We ran r²SCAN+rVV10 on P4/mmm NbIr(101) on Fm-3m Al(111), fit 4 and found that its work of separation is 3.66 J/m², its shortest distance across is 2.41 Å and its contact potential is 0.260 eV. When Pnnm PtGe2(010) on R-3m LaCuO2(01-12) is calculated with r²SCAN+rVV10 (remark: this method failed a lab check: work of separation), the work of separation is 0.937 J/m².